{"compound": "Ag2MgGeS4", "space_group": "Pc", "method": "HSE06", "calculated band gap [eV]": 2.57}
{"compound": "GdRhTe", "space_group": "P63mc", "method": "HSE06", "calculated band gap [eV]": 0.00}
{"compound": "CaGa2O4", "space_group": "P21/c", "method": "HSE06", "calculated band gap [eV]": 4.87}
{"compound": "coldwellite (Pd3Ag2S)", "method": "r2SCAN", "calculated band gap [eV]": 0.00, "experiment": "Pd3Ag2S (phase not stated): band gap = 0 eV (a metal, no gap)"}